Calculated properties

We ran PBEsol on cubic K2TeCl6 (under 2 GPa) and found that its average electron effective mass is 0.44 m0.
We ran PBEsol on ScPb2TaO6 in Pmm2 (-2% biaxial strain in the (001) plane) and found that its average electron effective mass is 0.32 m0.